Ti3GaC (Cmcm) by DFT-r2SCAN -> n(C 2p) per atom summed over filled states 3.4, mean energy of the filled carbon 2p states measured from the Fermi level -3.49 eV
NaCaF₄ (No. 12) by DFT-r2SCAN -> computed VBM–CBM gap 1.22 eV
IrV₂Se₆ (No. 2) by r²SCAN+rVV10 -> Fermi-level density of states 0.27 per eV per atom
Ba₄Ag₂In (No. 166) by DFT-r2SCAN -> E_f -0.29 eV per atom